Formula, Symmetry, Case, observed, Functional, Remark, Result
Pb2Al2O5, Immm, -, -, HSE06, -, E_f -1.83 eV per atom
MnSe3V, No. 11, -, -, r²SCAN+rVV10, -, magnetic moment 0.00 μB/atom
Ni3N, P6322, +1% biaxial strain in the (10-10) plane, -, r²SCAN+rVV10, -, "near-Fermi-level density of states (DOS, window half-width ≈ 0.2 eV) 0.575 states/eV per atom"
RhNiCuAl, Pmmm, -, -, optPBE-vdW, -, E_f -0.46 eV per atom
CrGa2O8Te, No. 65, using the In2CrTeO8 cell parameters, -, HSE06, -, calculated E_gap 1.55 eV
Co4Ga2LaY2, No. 12, -, -, r²SCAN, -, magnetic moment 0.57 μB/atom
ordered W0.5Mo0.5O3, No. 160, "ε_biax = -1.5% in the (0001) plane, all other strains zero", -, PBEsol, doubtful, directionally averaged hole effective mass (harmonic mean) 1.666 mₑ
Au2CoSn, No. 216, -, -, PBEsol, -, magnetic moment 0.31 μB/atom
Ni2O5Pb3, No. 65, -, -, PBEsol, -, volume per atom 14.2 Å3/atom
ordered Mg0.5Cd0.5Te, No. 38, +2% strain applied along the [010] axis, -, PBEsol, -, median ħω of optical transitions 4.397 eV; E_strained − E_unstrained 0.884 meV/atom; uniaxial stress (tension positive) 0.461 GPa
Rh2W, No. 139, -, -, HSE06, -, second-order elastic constant C13 195.7 GPa; second-order elastic constant C33 486.3 GPa; second-order elastic constant C44 169.8 GPa; Poisson's ratio (Hill) 0.289; isotropic aggregate V_P 5.690 km s⁻¹; transverse sound velocity v_t of the polycrystalline aggregate 3.101 km s⁻¹
C7H7BrO4, No. 2, -, -, HSE06+D3, -, calculated E_gap 3.79 eV
Co2Ru2NiAg, Amm2, -, -, BEEF-vdW, -, calculated E_gap 0.00 eV
Ge2InO7Sc, No. 5, -, -, r²SCAN, -, calculated minimum direct energy gap 3.597 eV
Mg5Y3, I4/mmm, -, -, MACE-MPA-0 (machine-learned potential), -, volume per atom 26.2 Å3/atom
HfO2, No. 137, +0.8% strain applied along the [110] axis, unstrained HfO2 (phase not stated): band gap 5.5 eV (bulk), HSE12, -, calculated E_gap 6.84 eV